Calculated properties

zinc-blende mercuric selenide (space group F-43m), face: (2 1 0)
functional: r2SCAN+rVV10
contribution of {210} to the surface area of the equilibrium crystal shape (ECS): 0.0 %